{"compound": "tetragonal Pt5Pd2Ta", "space_group": "I4/mmm", "method": "DFT (r2SCAN)", "unscreened Drude ħω_p [eV]": 3.63, "unscreened plasma energy (minimum over polarisation directions) [eV]": 2.76, "Q_LSP (−ε′/ε″) at 633 nm": 0.34, "absorptance averaged over the solar spectrum in the opaque limit [%]": 33, "visible light transmission (VLT) through a 10 nm film [%]": 17, "width of the photon-energy range with hyperbolic dispersion [eV]": 0.00}